DFT results

Within r2SCAN+rVV10, KGeNbO5 (Pnma, No. 62) is found to have a calculated Eg of 4.1 eV. Within r²SCAN, Sc2CdZn (Fm-3m, No. 225) is found to have a rigidity modulus of 41 GPa and an E of 105 GPa. K6O (I4/mmm, No. 139) was studied in r²SCAN, where its average interband ε2 from 800 to 2500 nm equals 4.2, its volume-normalized absorption cross-section of a small spherical particle in water, averaged over λ = 700–1350 nm equals 65.8 μm² per μm³ and its volume-normalized absorption cross-section of a small spherical particle in water, averaged over λ = 400–700 nm equals 27.9 μm² per μm³. Within r²SCAN, MgTa2Se4 (Pnnm, No. 58) (temperature: 300) is found to have a largest eigenvalue of κ_lat (r2SCAN, phonon BTE, T = 300 K) of 11.96 W m-1 K-1, a lattice contribution to the thermal conductivity at 300 K (directional average, single isotope per element, r2SCAN + BTE) of 8.71 W m-1 K-1, a Γ_4ph/Γ_total of heat-carrying phonons at 300 K (r2SCAN, BTE) of 3.1 %, a phonon mean-free-path at a normalised accumulated thermal conductivity of 0.5 at 300 K (Peierls–Boltzmann equation, r²SCAN) of 45.7 nm, a κL along a at 300 K (BTE, r2SCAN) of 3.09 W m-1 K-1 and a phonon thermal conductivity along b at 300 K from r²SCAN Boltzmann transport calculations of 10.44 W m-1 K-1.